DFT results

| Formula | Space group | Functional | Remark | Heat of formation [eV/atom] |
|---|---|---|---|---|
| Pt3Mo5 | No. 65 | HSE06 | - | -0.19 |
| CdPSe3 | No. 148 | r2SCAN+D3(BJ) | - | -0.42 |
| ScFeGa5 | P4/mmm | r2SCAN+rVV10 | - | -0.35 |
| TaHfYO6 | No. 102 | BLYP | doubtful: it includes the strain energy of another functional's geometry | -3.50 |